{"formula": "amorphous MoO3 with 4.1 OH per nm² (a model of molybdenum's native oxide)", "case": "reaction O-H* + MoCl5 → O-MoCl4* + HCl at a full inhibitor layer of butanethiol (bound by BuSH + OH* → C4H9S* + H2O; 4.1 per nm²), less one molecule per cell,, 1.46 nm² cell, gas at 10 Pa", "xc": "transition-state theory on rev-vdW-DF2//r2SCAN+rVV10", "remark": "not checked against measurements; from a constrained structure, not a true saddle; one patch of a glass that a learned potential made; the products lie above the transition state; with estimated vibrations", "log10 of the site-normalised net rate (s⁻¹) at 250 °C, parallel reactions not considered": 2.5, "log10 of the site-normalised net rate (s⁻¹) at 400 °C, parallel reactions not considered": 1.9, "log10 of the site-normalised net rate (s⁻¹) at 550 °C, parallel reactions not considered": 1.5}
{"formula": "N on O's site in amorphous In-Zn oxide (In:Zn = 1:5)", "case": "at an O site originally bonded to Zn at 1.96 Å, Zn at 1.99 Å, Zn at 2.01 Å, Zn at 2.09 Å", "xc": "HSE06 (relaxed in HSE06)", "remark": "a learned potential made the glass; not checked against measurements, and a related check on crystals missed; the RPA puts such levels lower in energy; one site in one model", "transition level ε(+/-) measured down from the CBM [eV]": 0.55}
{"formula": "aqueous conversion of [SbF(OH)4]²⁻ (distorted square pyramidal, singlet) to [SbOF(OH)2]²⁻ (seesaw, singlet)", "case": "balanced with H2O(l)", "xc": "PBE0-D3(BJ)/SMD//B3LYP-D4 with no outer waters", "remark": "not checked against measurements", "standard Gibbs energy change (ΔG°, 25 °C) [kJ/mol]": -0.5}
{"formula": "BuSH adsorbed on amorphous SiO2 with 2.1 OSiMe3 and 2.1 OH per nm²", "case": "coverage 0.69 × 10¹⁴ cm⁻², molecular state", "xc": "rev-vdW-DF2//r2SCAN+rVV10", "remark": "not checked against measurements; one small patch, and a learned potential made the glass; the surface is metastable, as it has a lower form", "binding energy to the surface (negative if bound) [eV]": -0.58}
{"formula": "β-Si₃N₄", "case": "Ti at the Si position (TiSi), charge -1, spin 1/2, about Cs symmetry, nucleus: Si with 4 N at 1.68 to 1.76 Å, 3.0 Å from the atom with the most spin, mean of 2 alike", "xc": "DD-PBE0 on HSE06 geometries", "remark": "the isotropic part lacks core polarization", "isotropic ²⁹Si hyperfine parameter A_iso [MHz]": -16.3, "²⁹Si anisotropic hyperfine parameter b (with A∥ = a + 2b) [MHz]": 0.52}
{"formula": "shorted parallel-plate capacitor made of (0001)-oriented WZ AlN and (111)-oriented, hafnium-terminated HfN electrodes", "case": "MFM stack with abrupt interfaces, single-domain FE of 8 cation layers, rock-salt-phase HfN strained to the FE lattice", "xc": "LDA on r2SCAN+rVV10 geometries", "remark": "the same calculation in HSE06 missed its lab check", "electron barrier height for polarization directed away from the interface [eV]": 0.45, "electron SBH at the interface on the head side of the polarization vector [eV]": 1.99, "hole barrier height for polarization directed away from the interface [eV]": 3.91, "hole barrier Φ_h at the interface with positive bound polarization charge [eV]": 2.37}
{"formula": "initially bare Mo(110), after adsorbing 10.7 S per nm²", "case": "0.84 nm² cell", "xc": "r2SCAN+rVV10", "average Bader charge on added S atoms coordinated to 3 Mo [e]": -0.66, "average S–Mo distance for added S with 3 bonded Mo neighbours [Å]": 2.378}
{"formula": "monoclinic Ga₂O₃", "case": "As at the O position (AsO), charge +2, spin 1/2, on the O site with 3 Ga at a mean 1.91 Å, about C1 symmetry, nucleus: As with 1 O at 1.83 Å and 2 Ga at 2.31 to 2.48 Å, part of the defect and with the most spin", "xc": "r2SCAN on HSE06 geometries", "remark": "this charge is never the stable one; the isotropic part lacks core polarization; in a test radical the isotropic part was over 25% off the all-electron value", "A_iso(⁷⁵As) [MHz]": 85.1, "b(⁷⁵As) (anisotropic hf term, A∥ = a + 2b) [MHz]": 235}
{"formula": "a-InGaZnO (In:Ga:Zn = 2:1:1)", "case": "O atom (neighbours Ga at 1.90 Å (which has 5 O), In at 2.05 Å (4 O), In at 2.20 Å (5 O), In at 2.38 Å (7 O); 2.59 Å from the defect) at an O vacancy holding one H (charge +1; as H on metal; the missing O was bonded to 3 In and 1 Zn; nearest metals Zn at 1.9 Å, In at 2.2 Å, In at 2.4 Å, In at 2.6 Å and In at 3.5 Å)", "xc": "LAK on r2SCAN geometries", "remark": "such values missed their lab check; a learned potential made the glass", "electric quadrupole coupling constant C_Q of the O-17 nucleus [MHz]": 3.01, "asymmetry parameter of the nuclear quadrupole interaction": 0.40}
{"formula": "scandium–thallium neutral-atom pair in isolation", "case": "lowest electronic state found, head-on collision, vs. center-of-mass energy", "xc": "scalar-relativistic ωB97M-V", "remark": "not checked against measurements; lacks spin-orbit coupling, which matters here", "turning-point distance for a collision energy of 1 eV [Å]": 2.261, "turning-point distance for a collision energy of 3 eV [Å]": 2.068, "turning-point distance for a collision energy of 10 eV [Å]": 1.769, "turning-point distance for a collision energy of 30 eV [Å]": 1.471, "turning-point distance for a collision energy of 100 eV [Å]": 1.149}
{"formula": "Ti impurity at the hcp Ru (101̄2)[12̄10] symmetric tilt GB", "case": "substitutional at Ru site, 5.84 solute atoms/nm²", "xc": "PBEsol + Landauer transport", "remark": "the same calculation in r2SCAN missed its lab check on pure metals' clean boundaries; may not be converged", "excess specific resistance relative to the clean boundary [fΩ m²]": 0.12, "RA [fΩ m²]": 0.664, "mean reflection coefficient for electrons [%]": 53.5, "Landauer–Büttiker conductance per unit area [×10¹⁵ S/m²]": 0.8055}
{"formula": "Ga-doped tetragonal (P42/nmc) ZrO₂ with Ga on 6.25% of cation sites and compensating vacancies on 1.56% of O sites", "case": "fully relaxed, single Zr₃₀Ga₂O₆₃ SQS", "xc": "GGA-PBEsol", "remark": "the same calculation in r2SCAN+rVV10 missed its lab check", "relative energy (polar Pca2_1 phase = 0) [meV per formula unit]": -4.0}
{"formula": "PF₃ adsorbed on Ir(111) with an P precoverage of 5.0 nm⁻²", "case": "lateral cell area: 1.61 nm²", "xc": "rev-vdW-DF2", "remark": "this method missed its lab check on clean surfaces; the surface itself rearranges; the layer rearranges into a higher form than its reference, and a lower one may exist; the clean surface's cell may differ in width", "change in E_ads with respect to the pristine surface (positive = less strongly bound) [eV]": 0.56}
{"formula": "a-GaZnO (Ga:Zn = 1:2)", "case": "O atom (neighbours Ga at 1.85 Å (which has 4 O), Zn at 1.89 Å (4 O), Zn at 1.93 Å (3 O); 3.22 Å from the defect) at an O vacancy holding one H (charge 0; as H on metal; the missing O was bonded to 1 Ga and 3 Zn; nearest metals Ga at 1.8 Å, Zn at 2.1 Å, Zn at 2.2 Å, Zn at 3.0 Å and Ga at 3.3 Å)", "xc": "HSE06 on r2SCAN geometries", "remark": "a learned potential made the glass; this form is never the stable one in HSE06", "integrated s spin density within the atom's PAW sphere [electrons]": 0.007, "spin-up minus spin-down p occupancy of the atom's PAW sphere [electrons]": 0.044}
{"formula": "the gas-phase dissociation AuF2 → AuF + F", "xc": "r2SCAN-D4//ωB97X-D3(BJ)", "remark": "not checked against measurements; includes a large, rough spin-orbit shift", "dissociation energy at 0 K [eV]": 3.61}
{"formula": "a-InGaZnO (In:Ga:Zn = 1:1:2)", "case": "O atom (bonded to 1 In and 2 Zn; 3.49 Å from the defect) at interstitial H (charge +1; as a hydroxyl; nearest metals In at 2.5 Å, Zn at 2.5 Å, In at 2.7 Å, In at 2.7 Å and Zn at 2.7 Å)", "xc": "r²SCAN", "remark": "not checked against measurements; a learned potential made the glass; without the cell's charged background, about 0.2 eV higher per unit of positive charge; with the core hole its sign may differ", "O 1s binding energy shift without final-state effects, relative to the O average in the defect-free film [eV]": -0.01, "initial-state oxygen 1s core-electron binding energy minus that of the same atom without the defect [eV]": 0.15}
{"formula": "AlN(0001), with OH on three in four of the top Al atoms and H2O on the rest", "case": "band of the wag of OH2 bonded to Al (the lower in wavenumber of 2 such; one mode per cell), 1.0 nm² cell", "xc": "GGA-PBEsol", "remark": "not checked against measurements; the slab has an unscreened polarization field; rough, from few k-points", "infrared band strength per cell, summed over the two in-plane axes [km/mol]": 240}
{"formula": "HfZrO₄", "sg": "Pc", "case": "Co at the Hf position (CoHf), ordered alloy, lowest-energy configuration for each charge state", "xc": "HSE", "remark": "not checked against measurements", "ΔV_rel (q = -1, E_F = E_V) [Å^3]": -0.8, "charge-state -1 relaxation volume, Fermi level pinned to the conduction band edge [Å^3]": -2.5}
{"formula": "gas-phase reaction SnCl3(OH) → SnCl2(OH) + Cl", "xc": "a collision-limit estimate on ωB97M(2)//PBE0-D3(BJ)", "remark": "not checked against measurements", "upper-bound log10 k(p→∞) at 200 °C, with k in s⁻¹": -22.3, "upper-bound log10 k(p→∞) at 300 °C, with k in s⁻¹": -15.4, "upper-bound log10 k(p→∞) at 400 °C, with k in s⁻¹": -10.6}
{"formula": "*AlClI₃ → *AlI₃ + *Cl on the Al/Ir-terminated IrAl(110) facet", "xc": "harmonic transition-state theory on optB88-vdW//rev-vdW-DF2", "remark": "the same calculation in rev-vdW-DF2 missed its lab check on barriers; the path may rise further; the barrier may be far too high, as the path may not begin at the reactant's lowest pose; only an estimate, as no saddle converged", "log10 k_b (s⁻¹ per site, unit coverages) at 300 °C": 1.9}
{"formula": "InGaZnO₄", "sg": "P2/m", "case": "Zn-on-Ga antisite adjacent to Al at the Ga position (ZnGa–AlGa), Ga and Zn ordered in rows, charge 0, spin 1/2, about Cs symmetry, nucleus: In with 6 O at 2.15 to 2.27 Å, 3.12 Å from the atom with the most spin", "xc": "PBEsol on HSE06 geometries", "¹¹⁵In nuclear quadrupole coupling constant [MHz]": 192, "Voronoi spin population of the atom [electrons]": -0.001}
{"formula": "CHF₃ bound to hydroxylated monoclinic ZrO₂(1̄11), areal density of bridging OH 4.5/nm²", "case": "coverage 0.75 × 10¹⁴ cm⁻², molecular state", "xc": "r2SCAN+rVV10", "shortest F_ads–Zr_surf bond distance [Å]": 2.58, "maximum adsorption-induced C–F bond length change [Å]": 0.032, "maximum adsorption-induced C–H bond length change [Å]": -0.004}
{"formula": "gas-phase DEA reaction SnF₄(NH₃) + e⁻ → SnF₃(NH₃) + F⁻", "xc": "r2SCAN-D4//ωB97X-D3(BJ)", "remark": "not checked against measurements", "thermodynamic threshold energy at 0 K [eV]": 1.45}
{"formula": "the gas-phase dissociative electron attachment e⁻ + SeBr(NH2) → SeBr⁻ + NH2", "xc": "r2SCAN-D4//ωB97X-D3(BJ)", "remark": "not checked against measurements", "thermodynamic threshold energy at 0 K [eV]": 0.08}